Computed values

TASK run on ZnGa2HfN4 (I-42m, #121) finished: calculated minimum direct band gap = 3.745 eV
DFT-HSE06 run on Mg2STe (R3m, #160) finished: calculated minimum direct band gap = 2.381 eV
DFT-PBEsol run on Na2HOBr (P21/m, #11) finished: electron effective mass m* = 0.35 m₀
PBEsol+U run on BaFeSeO6 (P312, #149) finished: net spin moment = 0.22 Bohr magnetons per atom